Computed values

Formula & System & Theory & Remark & Shortest bond length Ta-Ta [Å] & Longest bond length Ta-Ta [Å] & Shortest bond length Ta-N (to the adsorbate) [Å] & Longest bond length Ta-N (to the adsorbate) [Å] \\
\hline
bare Ta(110) slab & surface Ta atom (bonded to 10 Ta, and to 2 N of the adsorbate; 0.1 Å below the adsorbate-free surface's top heavy atom; one of 2 alike) beside reacted N2O (split into N2 (on Ta) and O (on Ta)), coverage = 0.81/nm2 & r²SCAN+rVV10 & other products may be lower & 2.74 & 3.30 & 2.13 & 2.17 \\